First-principles data

## VTiSSe₃ (Pm)
PBE+D3(BJ) results
average distance from the Ti site to its 6 nearest neighbors: 2.505 Å

## TiPtS₄ (P2/m)
rev-vdW-DF2 results
average distance from the Ti site to its 6 nearest neighbors: 2.438 Å

## TiSi₃O₈ (P2/m)
DFT-PBEsol results
average distance from the Ti site to its 6 nearest neighbors: 1.928 Å

## ordered TiS₀.₂₅Te₁.₇₅ (Pm)
rev-vdW-DF2 results
average distance from the Ti site to its 6 nearest neighbors: 2.746 Å

## Ti₂Re₂Se₇Te (Pm)
PBE+D3(BJ) results
average distance from the Ti site to its 6 nearest neighbors: 2.544 Å

## ordered Hf₀.₇₅Ti₀.₂₅O₂ (P2/m)
DFT-r2SCAN results
average distance from the Ti site to its 6 nearest neighbors: 1.994 Å